Computed values

bulk zinc blende (F-43m) AlN | one-shot HSE06 on r²SCAN+rVV10 orbitals and geometries (remark: not checked against measurements) | total energy with respect to the bulk wurtzite structure (space group P63mc): 51.4 meV per cation